Computed values

Formula; Space group; Method; Lowest ω_opt(Γ) (< 0 if imaginary) [cm^-1]
LiCdAs; P63mc, #186; PET-MAD-S 1.6 (machine-learned potential); 55.63
aluminum vanadate (AlVO4); F-43m, #216; LDA+U; -51.10